| Formula | Space group | System | Theory | Remark | Result |
|---|---|---|---|---|---|
| RuO4 | C2/c | - | evGW0@PBEsol | - | calculated direct gap E_g,dir 5.282 eV |
| monoclinic OsS₂I₁₂ | No. 12 | - | LDA | - | largest local spin magnetic moment μ_spin 0.884 μB |
| monoclinic Zn₆Te₅Se | No. 12 | - | SevenNet-0 (machine-learned potential) | - | Voigt–Reuss–Hill shear modulus 17.72 GPa; E_Hill 47.92 GPa; VRH Poisson's ratio 0.352; aggregate compressional wave velocity V_P 3.431 km/s; isotropic aggregate V_S 1.638 km/s; Debye temperature (elastic) 192.2 K |
| monoclinic K₃LuH₂F₄ | No. 12 | - | r²SCAN | - | volume 19 Å^3/atom |
| orthorhombic Ga₄SnSb₂Te | No. 42 | +0.8% biaxial strain parallel to (001) | Hartree-Fock | - | volume 31 Å^3/atom |
| trigonal VPt₂S₂Se₄ | No. 156 | opposite spins on successive (0001) layers | rev-vdW-DF2 | - | volume 20 Å^3/atom |
| rhombohedral Cd₄SnSe₂Te₃ | No. 160 | cell parameters taken from Pb₄SnSe₂Te₃ | HSE06 | - | calculated band gap 0.4 eV |
| monoclinic Ga₆AlN₂P₅ | No. 8 | - | PBEsol | - | calculated band gap 0.8 eV |
| tetragonal ordered Ta₀.₅Nb₀.₅ | No. 141 | - | HSE06 | - | electronic DOS in a window of about ±0.4 eV centered on the Fermi energy 1.153 states/eV per atom |
| trigonal RePtSe₂Te₂ | No. 164 | - | r²SCAN+rVV10 | - | calculated density 9.420 g/cm³; average nearest-neighbour interatomic distance 2.615 Å; unit-cell edge length a 3.756 Å; cell length c 11.46 Å; average nearest-neighbor distance at the 6-coordinate Re site 2.709 Å |
| tetragonal ordered Hg₀.₄Zn₀.₆S₀.₈Se₀.₂ | No. 119 | - | HSE03 | - | calculated direct gap E_g,dir 1.532 eV |
| PN2Cl5 | P1 | at 1.5 GPa | vdW-DF3-opt1 | - | calculated band gap 2.8 eV |
| tetragonal ordered Cs₀.₅Rb₀.₅Br₀.₅I₀.₅ | No. 123 | - | r²SCAN+D4 | - | calculated direct gap E_g,dir 4.446 eV |
| orthorhombic FeCdGa₅ | No. 40 | - | r²SCAN | - | electronic DOS in a window of about ±0.4 eV centered on the Fermi energy 0.356 states/eV per atom |
| FeRh4ZnSn2 | P4/mmm | - | MACE-MPA-0 (machine-learned potential) | not the ground state | bulk modulus B 170 GPa |
| Ga2Sn4BiAs | Aem2 | - | PBEsol | - | E_form 0.0 eV atom⁻¹ |